{"compound": "amorphous Ga-Zn oxide (Ga:Zn = 2:1)", "system": "Ga atom (bonded to 5 O; 3.68 Å from the defect) at an O vacancy (charge 0; the missing O was bonded to 2 Ga and 1 Zn; nearest metals Ga at 1.4 Å, Zn at 1.7 Å, Ga at 1.8 Å, Zn at 3.3 Å and Ga at 3.5 Å)", "method": "r²SCAN", "remark": "not checked against measurements; a learned potential made the glass; with the core hole its sign may differ", "initial-state ΔBE(Ga 1s) vs. the Ga mean in the defect-free film [eV]": -0.14, "ΔEB(Ga 1s, initial state) with respect to the same site in the defect-free cell [eV]": 0.06}
{"compound": "amorphous Ga-Zn oxide (Ga:Zn = 1:5)", "system": "O atom (bonded to 5 Zn at 1.95 to 2.27 Å), defect-free, quenched sample 7", "method": "HSE06 on r2SCAN geometries", "remark": "such values missed their lab check; a learned potential made the glass; the sign means little, as η is near 1", "¹⁷O QCC (C_Q) [MHz]": -3.32}
{"compound": "reaction Cu(acac)2(g) + H2(g) → Cu(s) + 2 Hacac(g)", "system": "Hacac: acetylacetone (enol), acac: acetylacetonate", "method": "rev-vdW-DF2", "remark": "this method missed its lab check, putting depositions too far uphill", "ZPE-uncorrected reaction energy (electronic energies only) [eV]": -1.27, "reaction free energy at 200 °C with each gas at 1 bar [eV]": -1.31, "reaction free energy at 300 °C with each gas at 1 bar [eV]": -1.34, "reaction free energy at 400 °C with each gas at 1 bar [eV]": -1.37}
{"compound": "bare Al(111) surface", "system": "band of the symmetric C-H stretch of CH3 bonded to N (2 modes per cell) at the reacting site after the step SiMe3* → SiMe2* + Me* (earlier: SiMe3(NMe2) dissociates at its bond to NMe2), lateral cell size 1.1 nm²", "method": "r2SCAN+rVV10", "remark": "such values missed their lab check in r2SCAN+rVV10; the product may have lower forms", "intensity-weighted average harmonic wavenumber [cm^-1]": 2973, "anharmonic vibrational frequency in the Morse approximation [cm^-1]": 2839, "harmonic frequency ω of the deuterated analog (D for H) [cm^-1]": 2132}
{"compound": "Si substituting for C close to the interface between SiO2 and 4H-SiC(1-100)", "system": "1.0 Å into the 4H-SiC from interface 2, at a site bonded to 4 Si, Fermi level at the VBM of 4H-SiC, against Si and graphite", "method": "HISS", "remark": "one site in one model; its rebonding leaves an atom further out short of a bond; not checked against measurements", "defect formation energy in charge state +2 [eV]": 3.22}
{"compound": "HfSiO4", "space_group": "I41/amd, no. 141", "system": "Ti_Hf-F_O, charge state 0, Cs symmetry", "method": "HSE06 at r2SCAN's lattice", "F–Si bond length at the defect [angstrom]": 1.642}
{"compound": "amorphous-phase As2Se3", "system": "reaction As-Se + H2 → As-H + H-Se of one molecule with one As-Se bond, at the bond giving the lowest saddle point located", "method": "rev-vdW-DF2 on r2SCAN+rVV10 geometries", "remark": "barely checked against measurements; a learned potential made the glass; probably about 0.2 eV too low, to judge by coupled cluster on molecules", "transition-state energy above the molecule's lowest state beside the bond [eV]": 0.76}
{"compound": "Ni substituting for Co at the Σ5 (310)[001] symmetric tilt grain boundary in fluorite CoSi2", "system": "1.12 solute atoms per nm²", "method": "PBEsol + Landauer transport", "remark": "the same calculation in r2SCAN missed its lab check on pure metals' clean boundaries; a lower structure may exist; may not be converged", "additional specific resistance due to the solute [fΩ m²]": 0.060, "ASR (area-specific resistance) [fΩ m²]": 2.29, "average electron reflection coefficient [%]": 64.9, "ballistic Landauer conductance per unit area [×10¹⁵ S/m²]": 0.2835}